Computed values

amorphous Ga-Zn mixed oxide with a molar Ga-to-Zn ratio of 1:5, O atom (bonded to 4 Zn; 3.16 Å from the defect) at an O vacancy (charge 0; the missing O was bonded to 5 Zn; nearest metals Zn at 1.9 Å, Zn at 2.0 Å, Zn at 2.1 Å, Zn at 2.4 Å and Zn at 2.6 Å) | r²SCAN (remark: not checked against measurements; a learned potential made the glass; with the core hole its sign may differ) | initial-state O 1s binding-energy shift (relative to its element's mean in the defect-free film) -0.34 eV | initial-state O 1s binding-energy shift (relative to the same atom without the defect) 0.20 eV
a-InGaZnO (In:Ga:Zn = 5:1:6), O atom (bonded to 1 Ga and 2 Zn; 3.72 Å from the defect) at an O vacancy (charge 0; the missing O was bonded to 1 In and 3 Zn; nearest metals In at 1.8 Å, Zn at 1.9 Å, Zn at 2.1 Å, Zn at 2.7 Å and Zn at 3.7 Å) | r²SCAN (remark: not checked against measurements; a learned potential made the glass; with the core hole its sign may differ) | initial-state O 1s binding-energy shift (relative to its element's mean in the defect-free film) 0.10 eV | initial-state O 1s binding-energy shift (relative to the same atom without the defect) 0.26 eV
a-InGaZnO (In:Ga:Zn = 2:3:1), O atom (bonded to 1 In and 2 Ga; 3.92 Å from the defect) at an O vacancy holding one H (charge -1; as H on metal; the missing O was bonded to 3 In; nearest metals In at 1.8 Å, In at 2.3 Å, In at 2.5 Å, Zn at 2.9 Å and Ga at 3.0 Å) | r²SCAN (remark: not checked against measurements; a learned potential made the glass; metals trap two of the electrons, and in HSE06 such forms are almost never as stable as charge +1; without the cell's charged background, about 0.2 eV higher per unit of positive charge; with the core hole its sign may differ) | initial-state O 1s binding-energy shift (relative to its element's mean in the defect-free film) 0.17 eV | initial-state O 1s binding-energy shift (relative to the same atom without the defect) -0.08 eV
amorphous Ga-Zn mixed oxide with a molar Ga-to-Zn ratio of 1:2, O atom (bonded to 1 Ga and 3 Zn; 3.94 Å from the defect) at an O vacancy (charge 0; the missing O was bonded to 1 Ga and 3 Zn; nearest metals Zn at 1.7 Å, Zn at 1.8 Å, Zn at 1.9 Å, Ga at 3.0 Å and Zn at 3.2 Å) | r²SCAN (remark: not checked against measurements; a learned potential made the glass; includes a lasting rearrangement of the glass; with the core hole its sign may differ) | initial-state O 1s binding-energy shift (relative to its element's mean in the defect-free film) 0.08 eV | initial-state O 1s binding-energy shift (relative to the same atom without the defect) -0.19 eV
low-density non-crystalline InGaZnO₄ (mass density 5.53 g/cm³), O atom (bonded to 4 In; 3.40 Å from the defect) at interstitial H (charge +1; as a hydroxyl; nearest metals In at 2.5 Å, In at 2.6 Å, Ga at 2.9 Å, In at 3.2 Å and In at 3.5 Å) | r²SCAN (remark: not checked against measurements; a learned potential made the glass; without the cell's charged background, about 0.2 eV higher per unit of positive charge; with the core hole its sign may differ) | initial-state O 1s binding-energy shift (relative to its element's mean in the defect-free film) 0.28 eV | initial-state O 1s binding-energy shift (relative to the same atom without the defect) 0.35 eV
amorphous Ga-Zn oxide (Ga:Zn = 1:1), O atom (of a hydroxyl; neighbours Zn at 1.89 Å (which has 2 O), Zn at 1.97 Å (4 O); H at 0.984 Å; 0.98 Å from the defect) at interstitial H (charge -1; as a hydroxyl; nearest metals Zn at 2.3 Å, Zn at 2.4 Å, Ga at 2.6 Å, Zn at 2.9 Å and Ga at 2.9 Å) | r²SCAN (remark: not checked against measurements; a learned potential made the glass; metals trap two of the electrons; includes a lasting rearrangement of the glass; without the cell's charged background, about 0.2 eV higher per unit of positive charge; with the core hole its sign may differ) | initial-state O 1s binding-energy shift (relative to its element's mean in the defect-free film) 0.41 eV | initial-state O 1s binding-energy shift (relative to the same atom without the defect) 0.42 eV
amorphous In-Zn mixed oxide with a molar In-to-Zn ratio of 1:1, O atom (bonded to 1 In and 3 Zn; 3.78 Å from the defect) at an O vacancy (charge 0; the missing O was bonded to 1 In and 3 Zn; nearest metals In at 1.9 Å, Zn at 2.0 Å, Zn at 2.3 Å, Zn at 2.4 Å and In at 2.9 Å) | r²SCAN (remark: not checked against measurements; a learned potential made the glass; it may ionize in a larger cell; with the core hole its sign may differ) | initial-state O 1s binding-energy shift (relative to its element's mean in the defect-free film) -0.27 eV | initial-state O 1s binding-energy shift (relative to the same atom without the defect) -0.07 eV
amorphous Ga-Zn mixed oxide with a molar Ga-to-Zn ratio of 5:1, O atom (bonded to 3 Ga; 1.75 Å from the defect) at an O vacancy with one H 3.9 Å away (charge +1; as H on metal; the missing O was bonded to 3 Ga; the metals nearest to the vacant site are Ga at 1.8 Å, Ga at 2.1 Å, Ga at 2.4 Å, Ga at 2.9 Å and Ga at 3.2 Å) | r²SCAN (remark: not checked against measurements; a learned potential made the glass; without the cell's charged background, about 0.2 eV higher per unit of positive charge; with the core hole its sign may differ) | initial-state O 1s binding-energy shift (relative to its element's mean in the defect-free film) 0.31 eV | initial-state O 1s binding-energy shift (relative to the same atom without the defect) -0.50 eV
amorphous In-Zn oxide (In:Zn = 1:2), O atom (bonded to 2 In and 2 Zn; to 2 In and 1 Zn without the defect; 3.19 Å from the defect) at an O vacancy (charge +2; the missing O was bonded to 2 In and 2 Zn; nearest metals Zn at 2.2 Å, In at 2.5 Å, In at 2.6 Å, Zn at 2.7 Å and Zn at 3.1 Å) | r²SCAN (remark: not checked against measurements; a learned potential made the glass; without the cell's charged background, about 0.2 eV higher per unit of positive charge; with the core hole its sign may differ) | initial-state O 1s binding-energy shift (relative to its element's mean in the defect-free film) -0.14 eV | initial-state O 1s binding-energy shift (relative to the same atom without the defect) 0.34 eV
amorphous In-Zn mixed oxide with a molar In-to-Zn ratio of 2:1, O vacancy holding one H (charge -1; with two electrons trapped on metals) | r²SCAN (remark: not checked against measurements; a learned potential made the glass; without the cell's charged background, about 0.2 eV higher per unit of positive charge; with the core hole its sign may differ; most sites may ionize in a larger cell; some sites aren't minima in HSE06; some sites include a lasting rearrangement of the glass; most sites are probably less stable than at charge +1) | initial-state O 1s binding-energy shift (averaged over the O within 4 Å of the defect, relative to the same atoms without it, mean over 22 sites) -0.01 eV | initial-state O 1s binding-energy shift (averaged over the O within 4 Å of the defect, relative to the same atoms without it, lowest of 22 sites) -0.22 eV | initial-state O 1s binding-energy shift (averaged over the O within 4 Å of the defect, relative to the same atoms without it, highest of 22 sites) 0.13 eV
amorphous In-Ga oxide (In:Ga = 1:2), O atom (bonded to 3 In and 1 Ga; 2.97 Å from the defect) at interstitial H (charge -1; as a hydroxyl; nearest metals Ga at 2.3 Å, Ga at 2.5 Å, Ga at 2.5 Å, Ga at 2.6 Å and In at 3.0 Å) | r²SCAN (remark: not checked against measurements; a learned potential made the glass; metals trap two of the electrons, and in HSE06 such forms are almost never as stable as charge +1; includes a lasting rearrangement of the glass; without the cell's charged background, about 0.2 eV higher per unit of positive charge; with the core hole its sign may differ) | initial-state O 1s binding-energy shift (relative to its element's mean in the defect-free film) 0.23 eV | initial-state O 1s binding-energy shift (relative to the same atom without the defect) 0.20 eV
a-InGaZnO (In:Ga:Zn = 4:1:1), O atom (bonded to 2 In and 1 Ga; 3.16 Å from the defect) at interstitial H (charge +1; as a hydroxyl; nearest metals Zn at 2.4 Å, Zn at 2.5 Å, In at 2.6 Å, Ga at 2.6 Å and Ga at 2.8 Å) | r²SCAN (remark: not checked against measurements; a learned potential made the glass; without the cell's charged background, about 0.2 eV higher per unit of positive charge; with the core hole its sign may differ) | initial-state O 1s binding-energy shift (relative to its element's mean in the defect-free film) -0.21 eV | initial-state O 1s binding-energy shift (relative to the same atom without the defect) 0.09 eV
amorphous In-Ga oxide (In:Ga = 1:1), O atom (bonded to 1 In and 2 Ga; 3.78 Å from the defect) at interstitial H (charge +1; as a hydroxyl; nearest metals In at 2.5 Å, Ga at 2.5 Å, Ga at 2.7 Å, Ga at 3.1 Å and Ga at 3.1 Å) | r²SCAN (remark: not checked against measurements; a learned potential made the glass; includes a lasting rearrangement of the glass; without the cell's charged background, about 0.2 eV higher per unit of positive charge; with the core hole its sign may differ) | initial-state O 1s binding-energy shift (relative to its element's mean in the defect-free film) 0.23 eV | initial-state O 1s binding-energy shift (relative to the same atom without the defect) 0.01 eV
a-InGaZnO (In:Ga:Zn = 3:2:1), O atom (bonded to 3 In and 1 Zn; 3.62 Å from the defect) at an O vacancy (charge +2; the missing O was bonded to 1 In, 1 Ga and 1 Zn; nearest metals In at 2.2 Å, Ga at 2.5 Å, Zn at 2.7 Å, Zn at 2.7 Å and In at 3.5 Å) | r²SCAN (remark: not checked against measurements; a learned potential made the glass; without the cell's charged background, about 0.2 eV higher per unit of positive charge; with the core hole its sign may differ) | initial-state O 1s binding-energy shift (relative to its element's mean in the defect-free film) -0.16 eV | initial-state O 1s binding-energy shift (relative to the same atom without the defect) 0.02 eV
a-InGaZnO (In:Ga:Zn = 1:3:6), O atom (neighbours Ga at 1.85 Å (which has 4 O), Zn at 1.93 Å (4 O), Zn at 2.03 Å (4 O)), quenched, defect-free, sample ID 8 | r²SCAN (remark: not checked against measurements; a learned potential made the glass) | initial-state O 1s binding-energy shift (relative to its element's mean in the defect-free film) -0.17 eV
a-InGaZnO (In:Ga:Zn = 1:1:4), O atom (bonded to 1 In and 3 Zn; 3.17 Å from the defect) at an O vacancy holding one H (charge -1; as H on metal; the missing O was bonded to 1 In and 2 Zn; nearest metals Zn at 1.6 Å, Zn at 1.8 Å, In at 1.8 Å, Zn at 2.8 Å and In at 2.9 Å) | r²SCAN (remark: not checked against measurements; a learned potential made the glass; metals trap two of the electrons, and in HSE06 such forms are almost never as stable as charge +1; without the cell's charged background, about 0.2 eV higher per unit of positive charge; with the core hole its sign may differ) | initial-state O 1s binding-energy shift (relative to its element's mean in the defect-free film) 0.16 eV | initial-state O 1s binding-energy shift (relative to the same atom without the defect) -0.08 eV
amorphous In-Ga mixed oxide with a molar In-to-Ga ratio of 1:5, O atom (of a hydroxyl; neighbours Ga at 1.84 Å (which has 4 O), Ga at 1.95 Å (4 O); H at 1.002 Å; 1.0 Å from the defect) at an O vacancy holding two H (charge +2; as one H on metal and a hydroxyl; the missing O was bonded to 3 Ga; nearest metals Ga at 1.8 Å, Ga at 2.1 Å, Ga at 2.1 Å, Ga at 3.1 Å and Ga at 3.6 Å) | r²SCAN (remark: not checked against measurements; a learned potential made the glass; without the cell's charged background, about 0.2 eV higher per unit of positive charge; with the core hole its sign may differ) | initial-state O 1s binding-energy shift (relative to its element's mean in the defect-free film) 1.00 eV | initial-state O 1s binding-energy shift (relative to the same atom without the defect) 1.54 eV
amorphous In-Zn oxide (In:Zn = 1:5), O atom (bonded to 3 Zn; to 1 In and 3 Zn without the defect; 1.69 Å from the defect) at interstitial H (charge -1; as a hydroxyl; nearest metals Zn at 2.5 Å, Zn at 2.6 Å, Zn at 2.6 Å, Zn at 2.7 Å and In at 2.7 Å) | r²SCAN (remark: not checked against measurements; a learned potential made the glass; it may ionize in a larger cell; metals trap two of the electrons, and in HSE06 such forms are almost never as stable as charge +1; includes a lasting rearrangement of the glass; without the cell's charged background, about 0.2 eV higher per unit of positive charge; with the core hole its sign may differ) | initial-state O 1s binding-energy shift (relative to its element's mean in the defect-free film) -0.32 eV | initial-state O 1s binding-energy shift (relative to the same atom without the defect) -0.89 eV
amorphous In-Ga-Zn oxide (In:Ga:Zn = 1:2:1), O atom (of a hydroxyl; neighbours Ga at 1.95 Å (which has 5 O), Zn at 1.97 Å (4 O); H at 0.990 Å; 0.99 Å from the defect) at interstitial H (charge +1; as a hydroxyl; nearest metals Zn at 2.2 Å, Zn at 2.6 Å, Ga at 2.7 Å, Ga at 2.8 Å and In at 2.9 Å) | r²SCAN (remark: not checked against measurements; a learned potential made the glass; without the cell's charged background, about 0.2 eV higher per unit of positive charge; with the core hole its sign may differ) | initial-state O 1s binding-energy shift (relative to its element's mean in the defect-free film) 0.60 eV | initial-state O 1s binding-energy shift (relative to the same atom without the defect) 0.65 eV
amorphous In-Ga mixed oxide with a molar In-to-Ga ratio of 3:1, O atom (bonded to 4 In; 3.24 Å from the defect) at interstitial H (charge -1; as H on metal; nearest metals In at 1.8 Å, In at 1.9 Å, In at 3.0 Å, In at 3.1 Å and In at 3.1 Å) | r²SCAN (remark: not checked against measurements; a learned potential made the glass; usually not the lowest form at this charge; without the cell's charged background, about 0.2 eV higher per unit of positive charge; with the core hole its sign may differ) | initial-state O 1s binding-energy shift (relative to its element's mean in the defect-free film) 0.41 eV | initial-state O 1s binding-energy shift (relative to the same atom without the defect) -0.05 eV
amorphous In-Ga mixed oxide with a molar In-to-Ga ratio of 2:1, O atom (bonded to 2 In and 1 Ga; 2.39 Å from the defect) at interstitial H (charge -1; as a hydroxyl; nearest metals Ga at 2.4 Å, In at 2.6 Å, Ga at 2.8 Å, In at 3.0 Å and In at 3.1 Å) | r²SCAN (remark: not checked against measurements; a learned potential made the glass; metals trap two of the electrons, and in HSE06 such forms are almost never as stable as charge +1; without the cell's charged background, about 0.2 eV higher per unit of positive charge; with the core hole its sign may differ) | initial-state O 1s binding-energy shift (relative to its element's mean in the defect-free film) -0.50 eV | initial-state O 1s binding-energy shift (relative to the same atom without the defect) -0.24 eV
a-InGaZnO (In:Ga:Zn = 10:1:1), O atom (bonded to 3 In and 1 Zn; 2.60 Å from the defect) at interstitial H (charge +1; as a hydroxyl; nearest metals In at 2.7 Å, In at 2.7 Å, In at 2.9 Å, Zn at 3.1 Å and In at 3.1 Å) | r²SCAN (remark: not checked against measurements; a learned potential made the glass; without the cell's charged background, about 0.2 eV higher per unit of positive charge; with the core hole its sign may differ) | initial-state O 1s binding-energy shift (relative to its element's mean in the defect-free film) -0.12 eV | initial-state O 1s binding-energy shift (relative to the same atom without the defect) 0.04 eV
a-InGaZnO (In:Ga:Zn = 1:4:1), O atom (bonded to 1 In and 2 Ga; 3.22 Å from the defect) at an O vacancy (charge 0; the missing O was bonded to 3 In and 1 Ga; nearest metals Ga at 1.6 Å, In at 1.8 Å, In at 2.6 Å, In at 2.7 Å and Ga at 3.2 Å) | r²SCAN (remark: not checked against measurements; a learned potential made the glass; with the core hole its sign may differ) | initial-state O 1s binding-energy shift (relative to its element's mean in the defect-free film) -0.10 eV | initial-state O 1s binding-energy shift (relative to the same atom without the defect) 0.13 eV
a-InGaZnO (In:Ga:Zn = 3:1:1), O atom (bonded to 1 In and 3 Ga; 2.41 Å from the defect) at an O vacancy (charge +2; the missing O was bonded to 1 In and 2 Ga; nearest metals Ga at 2.1 Å, Ga at 2.2 Å, In at 2.8 Å, In at 3.4 Å and In at 3.5 Å) | r²SCAN (remark: not checked against measurements; a learned potential made the glass; without the cell's charged background, about 0.2 eV higher per unit of positive charge; with the core hole its sign may differ) | initial-state O 1s binding-energy shift (relative to its element's mean in the defect-free film) 0.50 eV | initial-state O 1s binding-energy shift (relative to the same atom without the defect) 0.64 eV
amorphous Ga2O3, O atom (bonded to 3 Ga; 3.93 Å from the defect) at interstitial H (charge -1; as a hydroxyl; nearest metals Ga at 2.3 Å, Ga at 2.3 Å, Ga at 2.4 Å, Ga at 2.5 Å and Ga at 2.9 Å) | r²SCAN (remark: not checked against measurements; a learned potential made the glass; metals trap two of the electrons; includes a lasting rearrangement of the glass; without the cell's charged background, about 0.2 eV higher per unit of positive charge; with the core hole its sign may differ) | initial-state O 1s binding-energy shift (relative to its element's mean in the defect-free film) 0.24 eV | initial-state O 1s binding-energy shift (relative to the same atom without the defect) 0.34 eV
amorphous In-Zn mixed oxide with a molar In-to-Zn ratio of 1:3, O atom (bonded to 1 In and 3 Zn; 3.53 Å from the defect) at interstitial H (charge -1; as a hydroxyl; nearest metals In at 2.4 Å, In at 2.5 Å, Zn at 2.6 Å, Zn at 2.8 Å and In at 3.0 Å) | r²SCAN (remark: not checked against measurements; a learned potential made the glass; it may ionize in a larger cell; metals trap two of the electrons, and in HSE06 such forms are almost never as stable as charge +1; without the cell's charged background, about 0.2 eV higher per unit of positive charge; with the core hole its sign may differ) | initial-state O 1s binding-energy shift (relative to its element's mean in the defect-free film) 0.45 eV | initial-state O 1s binding-energy shift (relative to the same atom without the defect) 0.00 eV
amorphous Ga-Zn mixed oxide with a molar Ga-to-Zn ratio of 2:1, O atom (bonded to 2 Ga and 1 Zn; 3.19 Å from the defect) at interstitial H (charge +1; as a hydroxyl; nearest metals Ga at 2.4 Å, Zn at 2.5 Å, Ga at 2.5 Å, Ga at 2.6 Å and Zn at 3.3 Å) | r²SCAN (remark: not checked against measurements; a learned potential made the glass; without the cell's charged background, about 0.2 eV higher per unit of positive charge; with the core hole its sign may differ) | initial-state O 1s binding-energy shift (relative to its element's mean in the defect-free film) 0.45 eV | initial-state O 1s binding-energy shift (relative to the same atom without the defect) 0.10 eV
amorphous In-Zn oxide (In:Zn = 5:1), O atom (bonded to 4 In; 2.91 Å from the defect) at an O vacancy holding two H (charge 0; as two H on metals; the missing O was bonded to 3 In; nearest metals In at 1.8 Å, In at 2.3 Å, In at 2.4 Å, In at 3.1 Å and In at 3.3 Å) | r²SCAN (remark: not checked against measurements; a learned potential made the glass; with the core hole its sign may differ) | initial-state O 1s binding-energy shift (relative to its element's mean in the defect-free film) 0.10 eV | initial-state O 1s binding-energy shift (relative to the same atom without the defect) -0.07 eV
a-InGaZnO (In:Ga:Zn = 2:1:3), O atom (bonded to 1 In, 1 Ga and 2 Zn; 2.85 Å from the defect) at an O vacancy holding two H (charge 0; as two H on metals; the missing O was bonded to 2 In and 2 Zn; nearest metals In at 2.2 Å, In at 2.2 Å, Zn at 2.4 Å, Zn at 3.1 Å and Zn at 3.1 Å) | r²SCAN (remark: not checked against measurements; a learned potential made the glass; with the core hole its sign may differ) | initial-state O 1s binding-energy shift (relative to its element's mean in the defect-free film) 0.44 eV | initial-state O 1s binding-energy shift (relative to the same atom without the defect) -0.11 eV